First-principles data

Mg2ZnO3 (P-3m1), temperature: 300, bands: hse06, carriers: electrons, doping: 19; perturbation theory (r²SCAN); electronic permittivity, as AMSET was given it 3.5
wurtzite-derived Mg2SbN3 (Cmc21); perturbation theory (r²SCAN); electronic permittivity, as AMSET was given it 5.0
Cu2HgSiTe2S2 (C2); perturbation theory (r²SCAN); electronic permittivity, as AMSET was given it 10.9
MgCdGe2As4 (I-4), temperature: 900, bands: hse06, carriers: electrons, doping: 19; perturbation theory (r²SCAN); electronic permittivity, as AMSET was given it 11.8
GeS2 (I-42d); perturbation theory (r²SCAN); electronic permittivity, as AMSET was given it 5.3
MgGa2SnN4 (I-42m); perturbation theory (r²SCAN); electronic permittivity, as AMSET was given it 5.7
BaCu2Te2 (Pnma); perturbation theory (r²SCAN); electronic permittivity, as AMSET was given it 10.3
Mg2Ni3O8 (C2/m); perturbation theory (r²SCAN+U); electronic permittivity, as AMSET was given it 7.5
double perovskite La2MgPtO6; perturbation theory (r²SCAN); electronic permittivity, as AMSET was given it 5.0
MgZnSe2 (Pmn21); perturbation theory (r²SCAN); electronic permittivity, as AMSET was given it 5.2
ScNbNi2Pb2 (R3m); perturbation theory (r²SCAN); electronic permittivity, as AMSET was given it 22.9
orthorhombic Bi2Se3 (Pnma); perturbation theory (r²SCAN); electronic permittivity, as AMSET was given it 15.1
HgTeSe2 (C2/m); perturbation theory (r²SCAN); electronic permittivity, as AMSET was given it 17.6
SrZnOSe (P63mc); perturbation theory (r²SCAN); electronic permittivity, as AMSET was given it 4.8
Cu2HgSiTe3S (Cm); perturbation theory (r²SCAN); electronic permittivity, as AMSET was given it 12.4
Bi2Mg4O9 (P-3c1); perturbation theory (r²SCAN); electronic permittivity, as AMSET was given it 4.4
AgInTe2 (I-42d); perturbation theory (r²SCAN); electronic permittivity, as AMSET was given it 9.8
wurtz-stannite Cu2ZnSiS4; perturbation theory (r²SCAN); electronic permittivity, as AMSET was given it 6.7
NaSbI4 (C2/m); perturbation theory (r²SCAN); electronic permittivity, as AMSET was given it 5.6
Rb2Zn5As4 (Cmcm); perturbation theory (r²SCAN); electronic permittivity, as AMSET was given it 12.0
ZrSnSe4 (P-3m1), temperature: 600, bands: hse06, carriers: electrons, doping: 19; perturbation theory (r²SCAN); electronic permittivity, as AMSET was given it 9.6
BaSr2AlO4F (I4/mcm); perturbation theory (r²SCAN); electronic permittivity, as AMSET was given it 3.3
zinc-blende AlAs (F-43m); perturbation theory (r²SCAN); electronic permittivity, as AMSET was given it 8.2
Mg2GaPN4 (Pmn21); perturbation theory (r²SCAN); electronic permittivity, as AMSET was given it 4.4